First-principles data

With PBEsol, we obtain for Bi2Sr2RbCs in P4mm an electron effective mass of 0.16 electron masses.